DFT results

compound & system & theory & remark & ⁷¹Ga QCC (C_Q) [MHz] & asymmetry ηQ of the quadrupole coupling tensor \\
\hline
a-In-Ga-O (cation ratio In:Ga = 1:5) & Ga atom (bonded to 5 O; to 4 O without the defect; 4.00 Å from the defect) at interstitial H (charge +1; as a hydroxyl; nearest metals Ga at 2.4 Å, Ga at 2.5 Å, Ga at 2.9 Å, In at 3.0 Å and Ga at 3.1 Å) & r²SCAN & such values missed their lab check; a learned potential made the glass; includes a lasting rearrangement of the glass & -20.4 & 0.69 \\